First-principles data

Within LAK on r2SCAN geometries, an O atom (neighbours Ga at 1.85 Å (which has 4 O), Zn at 1.98 Å (4 O), Zn at 2.00 Å (4 O), Zn at 2.29 Å (4 O); 2.15 Å from the defect) at an O vacancy (charge +2; the missing O was bonded to 1 Ga and 2 Zn; nearest metals Zn at 1.9 Å, Zn at 2.0 Å, Ga at 2.2 Å, Zn at 3.3 Å and Ga at 3.5 Å) in amorphous InGaZnO4 of low density (5.24 g/cm³) (remark: such values missed their lab check; a learned potential made the glass) is found to have a quadrupole coupling C_Q of ¹⁷O of -3.05 MHz and a field-gradient asymmetry η of 0.64.